First-principles data

HfZr$_5$Co$_6$ (Immm) / r²SCAN / average Bader volume of Hf: 14.6 Å³ / average Bader volume of Zr: 14.3 Å³ / average Bader volume of Co: 18.5 Å³